Within r²SCAN, a (100)-oriented surface of LiGa<sub>2</sub>Al [P4/mmm] is found to have a surface energy per unit area of 0.75 J/m².
Within r²SCAN, the (111) surface of Cu5Al9TiS20 [C2/m] is found to have a surface energy per unit area of 0.55 J/m².
A (11-20)-oriented surface of wurtzite indium(III) nitride was studied in r2SCAN+rVV10, where its surface energy per unit area equals 1.72 J/m².
Within r²SCAN, a (113)-oriented surface of Nb<sub>5</sub>ReNi<sub>2</sub>B<sub>6</sub> [Amm2] (without spin polarization) is found to have a surface energy per unit area of 3.12 J/m².
A (011)-oriented surface of TlBaLaSi<sub>3</sub>O<sub>9</sub> [P-1] was studied in r²SCAN, where its surface energy per unit area equals 0.43 J/m².
trigonal YCuZnAs₂(011̄1) [P3m1] was studied in r²SCAN, where its surface energy per unit area equals 0.57 J/m².
Within r²SCAN, a (103)-oriented surface of Li<sub>8</sub>Al<sub>16</sub>Nb<sub>5</sub>V<sub>3</sub>N<sub>32</sub> [P1] (remark: may be polar) is found to have a surface energy per unit area of 1.97 J/m².
A (102)-oriented surface of ZnGa<sub>2</sub>SnP<sub>4</sub> [I-4] was studied in r²SCAN, where its surface energy per unit area equals 0.88 J/m².
The (001) surface of CaAg2Si2 [P4/nmm] was studied in r²SCAN, where its surface energy per unit area equals 0.87 J/m².
Within r²SCAN, a (0001)-oriented surface of Ti<sub>2</sub>Ag<sub>5</sub>B<sub>2</sub> [P-3m1] is found to have a surface energy per unit area of 0.87 J/m².
Within r²SCAN, a (100)-oriented surface of GdBiFe<sub>2</sub>O<sub>6</sub> [Pmc2<sub>1</sub>] (remark: may be polar) is found to have a surface energy per unit area of 1.07 J/m².
A (0001)-oriented surface of Co<sub>2</sub>AlGe<sub>2</sub> [P-3m1] (without spin polarization) was studied in r²SCAN, where its surface energy per unit area equals 1.10 J/m².